First-principles data

With DFT-LDA, we obtain for tetragonal (P42/nmc) HfO2 with C on 1.56% of the anion sites and compensating vacancies on 1.56% of the O sites (stress-free, Hf32CO62 cell) (remark: not checked against measurements; the cell is held, and may deform if free) a mean optical permittivity of 5.36. With DFT-LDA, we obtain for tetragonal (P42/nmc) Hf0.25Zr0.75O2 with Sc on 12.5% of the cation sites and compensating vacancies on 3.12% of the O sites (stress-free, one quasi-random Zr21Hf7Sc4O62 cell) (remark: not checked against measurements) a mean optical permittivity of 5.43.